r²SCAN predicts that C₃La₂N₆ (space group C2/c, #15) has a minimal coincident interface area (MCIA) with Si(111) at 2% tolerance of 154 Å² and an in-plane strain for the best simple epitaxial match to the silicon (111) substrate of 23.8 %.